Crystal  Space group  System  Functional  ¹¹⁵In nuclear quadrupole coupling constant [MHz]  Voronoi spin population of the atom [electrons]
bixbyite In2O3  Ia-3  Cd on In's site, charge 0, spin 1/2, on the In site with 6 O at a mean 2.19 Å, about C2 symmetry, nucleus: In with 6 O at 2.13 to 2.23 Å, 2.22 Å from the atom with the most spin, mean of 2 alike  r²SCAN on HSE06 geometries  115  -0.001